1. rhombohedral ordered Ga$_{0.25}$Al$_{0.75}$Sb$_{0.25}$As$_{0.75}$ (R3m), -2.4% uniaxial strain along [1-100]: r2SCAN average strain perpendicular to the loading direction 0.584 %
2. Ge3C (R3m), -0.75% uniaxial strain along [11-20]: r2SCAN average strain perpendicular to the loading direction 0.168 %